Calculated properties

Compound & Symmetry & Case & Functional & Remark & Axial ⁶³Cu hyperfine coupling b (A∥ = a + 2b) [MHz] \\
\hline
rutile (TiO$_2$) & - & Cu$_{\mathrm{Ti}}$ center, charge -2, spin 1/2, about C2h symmetry, nucleus: Cu with 6 O at 1.97 to 2.10 Å, part of the defect and with the most spin & DD-PBE0 on HSE06 geometries & transition-metal guests' couplings missed their lab check; the orbital term is left out, and may be large & 260 \\
alpha-quartz SiO2 & P3221 & C on O's site next to interstitial Cu, charge 0, spin 1/2, about C1 symmetry, nucleus: Cu with 1 C at 1.82 Å and 1 O at 1.94 Å, part of the defect, 1.82 Å from the atom with the most spin & PBEsol on HSE06 geometries & transition-metal guests' couplings missed their lab check; the orbital term is left out, and may be large & -66.8 \\